Simulation summary

diindium pentatelluride [#36], two-dimensional (2D) nanosheet, 2-layer-thick film / HSE06@PBE / electron affinity: 3.9 eV
LuNaO2 [#141], (001) surface plane, t_film = 5.0 Å / HSE06 / electron affinity: 1.5 eV
SnGeSe4 [#10], two-dimensional (2D) nanosheet, 1 layer thick / LDA / electron affinity: 5.7 eV
cubic BaCl2 [Fm-3m], (110) surface, 12.9 Å film / PBEsol+D3(BJ) / electron affinity: 0.5 eV
stannic sulfide, neutral sulfur vacancy (VS) in a sheet, cell size N_atoms = 36 / HSE06 / electron affinity: 4.8 eV
ZnSnN2 [R3m], (11-20) surface, 5.1 Å film / PBE / electron affinity: 5.0 eV
Sb4Se3Te3 [#12], (010) surface plane, t_film = 4.1 Å / PBEsol / electron affinity: 3.6 eV
Al2PAs [P3m1], (11-20) surface, 9.8 Å film / PBEsol / electron affinity: 4.0 eV
hafnium zirconate [#11], (010) surface plane, t_film = 5.4 Å / PBEsol / electron affinity: 2.9 eV
antimony tritelluride [#166], two-dimensional (2D) nanosheet, 1 layer thick / WC / electron affinity: 4.2 eV
alpha-cristobalite silicon(IV) oxide [#92], (100) surface plane, t_film = 7.5 Å / PBEsol / electron affinity: 2.4 eV [measured: SiO2 (phase not stated): electron affinity 0.9 eV]
B2 caesium iodide, (110) surface plane, t_film = 15.9 Å / HSE06 / electron affinity: 1.2 eV [measured: CsI (Pm-3m): electron affinity 0.1 eV]
Ge2SSe [#11], two-dimensional (2D) nanosheet, 1 layer thick / HSE06@PBE / electron affinity: 3.1 eV
MoWS4 [#51], two-dimensional (2D) nanosheet, 2-layer-thick film / PBE+D3(BJ) / electron affinity: 4.1 eV
Pt4Se3S5, two-dimensional (2D) nanosheet / HSE06@PBE (remark: doubtful) / electron affinity: 4.2 eV
In2SeS [#186], two-dimensional (2D) nanosheet, 3-layer-thick film / PBE+D3(BJ) (remark: doubtful) / electron affinity: 4.6 eV
ilmenite-type magnesium metastannate, (0001) surface plane, t_film = 14.1 Å / PBEsol / electron affinity: 3.2 eV
Zn3HgCdS5 [#160], (11-20) surface plane, t_film = 3.9 Å / PBEsol / electron affinity: 3.7 eV
InN, (110) film, about 8 Å thick, with Sc for the outermost In / PBEsol / electron affinity: 3.6 eV
WSSe [#164], two-dimensional (2D) nanosheet, 2-layer-thick film / PBE0@PBE / electron affinity: 2.8 eV
InGaMgO4 [R3m], (11-20) surface, 8.4 Å film / LDA / electron affinity: 4.5 eV
gallium monotelluride [#160], two-dimensional (2D) nanosheet, 2-layer-thick film / HSE06@PBE (remark: doubtful) / electron affinity: 3.8 eV
wurtzite aluminum monophosphide, (11-20) surface plane, t_film = 17.4 Å / HSE06@PBE / electron affinity: 3.6 eV
BeSiCS, two-dimensional (2D) nanosheet / PBE (remark: doubtful) / electron affinity: 4.4 eV